Within PBEsol, AgAu2Cu9 intermetallic in P-3m1, no. 164 is found to have a density of states within about 0.4 eV of the Fermi level of 0.269 states/eV per atom, a shear modulus (Hill average) of 54.73 GPa, a Young's modulus (Hill average) of 147.8 GPa, an elastic constant C11 of 253.1 GPa, an elastic constant C12 of 125.3 GPa and an elastic constant C13 of 114.2 GPa. Within rSCAN, Hf2Pd3Pt3 intermetallic in Fmmm, no. 69 is found to have a density of states within about 0.4 eV of the Fermi level of 0.258 states/eV per atom. AlIn3N2PAs in Pm, no. 6 was studied in LDA, where its density of states within about 0.4 eV of the Fermi level equals 0.116 states/eV per atom. Ta2NbCN2 in Pm, no. 6 was studied in rMS-RPBEl, where its density of states within about 0.4 eV of the Fermi level equals 0.240 states/eV per atom. Nb2CrCN2 in Pm, no. 6 was studied in r2SCAN, where its density of states within about 0.4 eV of the Fermi level equals 0.324 states/eV per atom and its highest zone-centre vibration of the computed cell equals 699.3 cm⁻¹. Within HSE06, Sc6AgAuIn4 intermetallic in I4/mmm, no. 139 is found to have a density of states within about 0.4 eV of the Fermi level of 0.523 states/eV per atom. TaNb3PN3 in Cm, no. 8 was studied in optB88-vdW, where its density of states within about 0.4 eV of the Fermi level equals 0.139 states/eV per atom. Ga2Al4N5P in P3m1, no. 156 was studied in HSEsol+SOC, where its density of states within about 0.4 eV of the Fermi level equals 0.033 states/eV per atom. TaIr2Au intermetallic in Immm, no. 71 was studied in PBEsol, where its density of states within about 0.4 eV of the Fermi level equals 0.644 states/eV per atom and its highest zone-centre vibration of the computed cell equals 173.5 cm⁻¹. IrRh3Cu in Cm was studied in LDA (VWN), where its density of states within about 0.4 eV of the Fermi level equals 1.176 states/eV per atom. Within LDA, Pd9Al2Sn intermetallic in P-3m1, no. 164 is found to have a density of states within about 0.4 eV of the Fermi level of 0.698 states/eV per atom. Within HSEsol+SOC, the lanthanum yttrium indium germanide LaYInGe in Amm2, no. 38 is found to have a density of states within about 0.4 eV of the Fermi level of 0.575 states/eV per atom.